Simulation summary

Formula  Symmetry  Functional  Remark  Calculated energy gap [eV]
Ba₂YTi₃O₈  P4/mmm  r²SCAN+U  -  0.00
W₂RhIr₅  Amm2  r2SCAN  -  0.00
RbSrPSe₄  P2₁/m  HSE06  -  2.52
Cs₂TlInI₄  P2/m  r²SCAN+rVV10  -  2.71
K₈PuO₆  R3̄  HSE06  -  0.00
Tl₃PmDy₂Se₆  C2/m  HSE06  4f levels left out  1.70
Na₂MgCo₃O₈  C2/m  r²SCAN+U  -  1.74
Na₅NiO₂(CO₃)  Pmm2  r²SCAN+U  -  1.85
CsCdPdBr₆  C2  HSE06  -  1.57
Sc4TaN5  Immm  HSE06  -  0.00
Na₁₀SrSi₁₂  I4̄3m  HSE06  -  1.36
C₂H₆CdCl₂N₁₀  P2₁/c  HSE06  -  5.36